Simulation summary

When the aqueous cleavage of the Sb-O bond of Sb(OH)2-OSb(OH)2 (a cluster model of the native oxide of a III-V compound of Sb) by HF (1 M etchant, 3 more waters treated explicitly, associative channel) is calculated with ωB97M-V/C-PCM//B3LYP-D4 (remark: this method missed its lab check), the Gibbs free energy barrier at 25 °C (largest rise from the reactants or any preceding minimum, including off-path minima) is 36.6 kJ/mol and the per-bond log10 TST rate (rate in s⁻¹) for 1 M etchant at T = 25 °C is 6.4.

When the band of the bend of SiH bonded to two Cl and Si (the lower in wavenumber of 2 such; one mode per cell) at the reacting site after the step SiH2Cl2(g) → SiHCl2* + H* (at the two atoms of one dimer (bare Si and bare Si)) on clean 2×1-reconstructed Si(001) surface (supercell cross-section 2.4 nm²) is calculated with rev-vdW-DF2 (remark: the product may have lower forms), the vibrational frequency in the harmonic approximation is 712 cm-1.

When the H3PO4-facilitated splitting of the Si–N linkage of Si(NH2)3-NHSiH3 (a molecular model of silicon nitride) by water in aqueous media (1 M etchant, 3 more waters treated explicitly, associative channel) is calculated with r2SCAN-D4/SMD//B3LYP-D4 (remark: this method missed its lab check; in ωB97M-V/SMD it lies below a neighboring minimum, so is no barrier from that side), the Gibbs free energy of the second transition state (H transfer) relative to the separated reactants at 25 °C is -13.3 kJ/mol, the Gibbs energy ΔG of transition state 3 (involving 3 hydrogen transfers) at 25 °C referenced to the reactants at infinite separation is -23.4 kJ/mol and the Gibbs free energy of the fourth transition state (H transfer) relative to the separated reactants at 25 °C is -57.7 kJ/mol.

We ran r2SCAN on the 13 O atoms (those within 4 Å of the defect) at an O vacancy holding one H (charge +1; as H on metal; the missing O was bonded to 1 In, 1 Ga and 1 Zn; nearest metals Zn at 1.9 Å, Ga at 2.0 Å, In at 2.2 Å, Ga at 2.6 Å and Ga at 2.9 Å) in non-crystalline InGaZnO4 (remark: not checked against measurements; a learned potential made the glass; without the cell's charged background, about 0.2 eV higher per unit of positive charge) and found that its mean initial-state O 1s core-level shift (CLS) in binding energy vs. the same atoms without the defect is 0.11 eV.

We ran CCSD(T)//ωB97X-D3(BJ) on the silylation channel of the gas-phase VOCl3 + SiH4 reaction leading to VO(SiH3)Cl2 + HCl (remark: not checked against measurements; a species has a lower, rearranged form) and found that its enthalpy change of the reaction at 298 K is 93.4 kJ/mol.

We ran transition-state theory on HSE06-D3(BJ)//r2SCAN+rVV10 with a ωB97M-V cluster correction on the etch step (*O)3SiCl + HCl(g) + H2O(g) → (*O)2SiCl2 + *OH + H2O(g) (HCl breaking the Si-O back bond, with H2O as the proton's relay) on amorphous SiO2 surface with a coverage of 4.1 OH/nm² (initial coordination shell of the reacting Si: 3 O at 1.60, 1.62 and 1.64 Å plus 1 Cl at 2.04 Å, scissile bond 1.64 Å, supercell area 1.45 nm²) (remark: r2SCAN+rVV10 missed its lab check on barriers; one patch of a glass that a learned potential made; one site of one small amorphous model; the reference surface relaxed to a lower form; the surface is metastable, as it has a lower form) and found that its log10 of the rate constant in s⁻¹ for reaction from the adsorbed state at 25 °C is -8.7, its log10 of the rate constant in s⁻¹ for reaction from the adsorbed state at 250 °C is -0.1 and its log10 of the rate constant in s⁻¹ for reaction from the adsorbed state at 600 °C is 4.5.

We ran transition-state theory on HSE06-D3(BJ)//r2SCAN+rVV10 on diethyl sulfide adsorbed on amorphous HfO2 with 6.7 OH per nm² (1.19 nm² cell) (remark: not checked against measurements; one patch of a glass that a learned potential made) and found that its activation energy for molecular desorption from the Arrhenius equation at 250 °C is 1.25 eV, its common logarithm of k_des in s⁻¹ for the molecularly adsorbed species leaving intact at 150 °C is 1.9, its common logarithm of k_des in s⁻¹ for the molecularly adsorbed species leaving intact at 250 °C is 4.8, its common logarithm of k_des in s⁻¹ for the molecularly adsorbed species leaving intact at 350 °C is 6.7 and its common logarithm of k_des in s⁻¹ for the molecularly adsorbed species leaving intact at 450 °C is 8.1.

We ran HSE06 on r2SCAN geometries on an O atom (bonded to 2 Ga and 2 Zn; 3.13 Å from the defect) at an O vacancy holding one H (charge +1; as H on metal; the missing O was bonded to 2 Ga and 2 Zn; nearest metals Zn at 1.8 Å, Zn at 2.0 Å, Ga at 2.5 Å, Zn at 3.0 Å and Ga at 3.0 Å) in amorphous gallium zinc oxide with an atomic Ga:Zn ratio of 1:1 (remark: such values missed their lab check; a learned potential made the glass; the sign means little, as η is near 1) and found that its C_Q (e²qQ/h) of ¹⁷O is 2.89 MHz.

We ran transition-state theory on PBEsol with r2SCAN+rVV10's prefactor on Re/Re(0001), single adatom (remark: the same calculation in r2SCAN+rVV10 missed its lab check on barriers) and found that its single-path hopping rate in the most favorable direction at 25 °C is 7700 s⁻¹, its single-path hopping rate in the most favorable direction at 100 °C is 400000 s⁻¹, its single-path hopping rate in the most favorable direction at 250 °C is 3.5e+07 s⁻¹ and its single-path hopping rate in the most favorable direction at 400 °C is 4.2e+08 s⁻¹.

When As substituting for one Mo atom at a depth of 5.2 Å in Mo(111) is calculated with rev-vdW-DF2, the z(As) − z(top atoms of clean surface) is -5.17 Å, the displacement Δr of As from its nominal lattice site is 0.02 Å, the closest arsenic–molybdenum contact distance is 2.66 Å, the net Bader charge of As is -0.69 e and the Δr_max (host atoms) is 0.03 Å.

When an F atom (in F4H3MoN2; bonded to Mo; accepting an H bond from N) of the adsorbed product of the step N-MoF5* + N2H4 → N-MoF4(NHNH2)* + HF (earlier: MoF6 binds at N-H and loses F as HF) on β-Si3N4(0001) surface with 6.0 NH2 and 6.0 NH groups per nm² (θ = 0.67 nm⁻²) is calculated with r2SCAN on r2SCAN+rVV10 geometries (remark: the product may have lower forms), the F Bader charge (ground state) is -0.69 e, the final-state partial charge on F from Bader analysis, including the charge of the core hole is 0.01 e and the screening electrons gained by the adsorbate with the core hole (Bader count, which overstates charge transfer) is 0.35.

When AuAl (No. 11) (Au-rich by 0.2 at.%, β = 92°) is calculated with PBEsol + dilute-defect thermodynamics (remark: the same calculation in r2SCAN missed its lab check on diffusion in compounds; a lower path may exist), the effective activation energy for diffusion via Au vacancies along the b axis at 300 °C (formation + migration) is 2.23 eV, the Arrhenius activation energy of Db for the Al antisite-vacancy pair at 300 °C, including defect formation and migration is 3.92 eV, the Arrhenius activation energy of Db for the Au antisite-vacancy pair at 300 °C, including defect formation and migration is 1.05 eV, the effective activation energy for divacancy-mediated diffusion along the b axis at 300 °C (formation + migration) is 1.97 eV and the effective Arrhenius activation energy at 300 °C for interstitial diffusion of Al along [010], defect formation included is 2.58 eV.

We ran HISS on a single N-for-O substitution in amorphous-phase In2O3 (O site with original O–In bond lengths of 2.12, 2.15, 2.17 and 2.47 Å, EF at the CBM, referenced to ½N2 and ½O2) (remark: a learned potential made the glass; not checked against measurements, and a related check on crystals missed; one site in one model; includes a lasting rearrangement of the glass) and found that its formation energy in charge state +1 is 5.10 eV.

When a C atom (bonded to 3 F, and to Cu of the surface) of intact adsorbed CF3 on adsorbate-free Cu (111) facet (θ = 1.14 nm⁻²) is calculated with r2SCAN ΔSCF on r2SCAN+rVV10 geometries (remark: not checked against measurements), the XPS chemical shift of C 1s vs. C bonded to 4 H in CH4(g) (adsorbate-free surface work function added) is 3.06 eV, the initial-state component of the C 1s XPS chemical shift with respect to C coordinated by 4 H in gaseous CH4, after addition of the adsorbate-free substrate's work function is 6.52 eV and the C 1s binding-energy shift due to final-state effects, relative to carbon bonded to 4 hydrogen atoms in gaseous CH4, after adding the work function of the surface without adsorbates is -3.46 eV.

When the first transition state in the aqueous cleavage of the Si-Si bond of SiF-Si at a corner of a ten-atom cage cut from silicon and capped with H, as on a (111) face (a cluster model of silicon) by water (3 further explicit waters, in pure water, associative path; at this point: Si-O forms) is calculated with B3LYP-D4/C-PCM, the Si–Si distance to the leaving group is 2.425 Å, the abs(ν_imag) is 73 cm-1, the Si-O distance (forming bond) is 1.897 Å and the attack angle relative to the bond to the leaving group is 85 deg.

We ran HSE06 on r2SCAN geometries on an O atom (bonded to 2 In and 2 Ga; 3.48 Å from the defect) at an O vacancy holding one H (charge -1; as H on metal; the missing O was bonded to 3 In and 1 Zn; nearest metals In at 2.2 Å, In at 2.2 Å, Zn at 2.3 Å, In at 2.3 Å and Ga at 3.2 Å) in amorphous mixed oxide of indium, gallium and zinc in the atomic proportions 4:2:3 (remark: such values missed their lab check; a learned potential made the glass; it may ionize in a larger cell; metals trap two of the electrons, and in HSE06 such forms are almost never as stable as charge +1) and found that its C_Q (e²qQ/h) of ¹⁷O is 3.64 MHz.

We ran PBEsol + transition-state theory with r2SCAN vibrations on CoSi (No. 198) (0.2 at% Co above stoichiometry) (remark: the same calculation in r2SCAN missed its lab check on diffusion in compounds; a lower path may exist) and found that its activation energy for net-transport (non-tracer) diffusion of whole formula units at 300 °C is 2.23 eV, its log10 of the mass-transport (not tracer) diffusion coefficient of whole formula units in cm²/s at 100 °C is -35.3, its log10 of the mass-transport (not tracer) diffusion coefficient of whole formula units in cm²/s at 300 °C is -24.8 and its log10 of the mass-transport (not tracer) diffusion coefficient of whole formula units in cm²/s at 400 °C is -21.9.

When the reaction Ta(CH2)* → Ta* + CH2* on Si-terminated TaSi2(10-12) is calculated with harmonic transition-state theory on r2SCAN+rVV10//rev-vdW-DF2 (remark: the same calculation in rev-vdW-DF2 missed its lab check on barriers; the surface itself rearranges; the barrier may be too low, as DFT didn't follow the whole path), the log10(k_rev/s⁻¹) at 300 °C, per site at unit coverages is 6.1.

We ran r2SCAN+rVV10 on a single Ni adatom on a monolayer of Ni adopting the in-plane lattice of Co(0001) (remark: this method missed its lab check on metal adatoms; the added element's arrangement is assumed) and found that its adsorption energy relative to the free atom (negative = bound) is -3.445 eV.

We ran harmonic transition-state theory on rev-vdW-DF2 on the reaction Al(CH2CHCH2)(C2H5)2* → Al(CH2CHCH2)(C2H5)* + C2H5* on Al/Co-terminated CoAl(110) (remark: this method missed its lab check on barriers; a bond is so stretched that an adsorbate may be little more than its pieces; close to its periodic image, so may depend on the cell's size; the barrier may be far too high, as the path may not begin at the reactant's lowest pose; the path may not begin at the reactant's pose) and found that its log10(k1/s⁻¹), forward step, T = 200 °C is 7.9, its log10(k1/s⁻¹), forward step, T = 300 °C is 8.4 and its log10(k1/s⁻¹), forward step, T = 400 °C is 8.8.

We ran LAK on r2SCAN geometries on an O vacancy (charge +1; the missing O was bonded to 3 In; nearest metals In at 2.0 Å, In at 2.1 Å, In at 2.5 Å, Zn at 3.4 Å and Ga at 3.5 Å) in amorphous In-Ga-Zn oxide (In:Ga:Zn = 2:3:1) (remark: not checked against measurements; a learned potential made the glass; this form is never the stable one in HSE06) and found that its standard deviation σ of the entire In, Ga and H hyperfine pattern in ESR is 280.8 mT, its standard deviation of the complete electron paramagnetic resonance line shape from hyperfine coupling to all indium, gallium and hydrogen nuclei but the single largest contributor is 89.6 mT and its spin-density participation ratio normalised to a cell of about 170 atoms is 0.051.

When an N atom (bonded to 2 C and Si, and to Al of the surface) of intact adsorbed SiMe3(NMe2) on bare AlN(10-10) (coverage 1.08 per nm²) is calculated with r2SCAN on r2SCAN+rVV10 geometries (remark: at best metastable, as a reacted form is lower), the N Bader charge (ground state) is -1.56 e, the final-state partial charge on N from Bader analysis, including the charge of the core hole is -1.36 e and the screening electrons gained by the adsorbate with the core hole (Bader count, which overstates charge transfer) is 0.15.

We ran CCSD(T)//ωB97X-D3(BJ) on the gas-phase dissociative electron attachment e⁻ + GeH2Br2 → GeHBr2 + H⁻ (remark: not checked against measurements) and found that its Eth (thermochemical, 0 K) is 2.67 eV.

We ran r2SCAN+rVV10 on N2 adsorbed on fluorinated monoclinic ZrO2(-111), with 18.0 F per nm² (coverage 0.75 per nm², intact) (remark: the surface is metastable, as it has a lower form) and found that its closest bonding distance of adsorbate N to surface Zr is 2.91 Å and its largest change in N–N bond distance upon adsorption is -0.001 Å.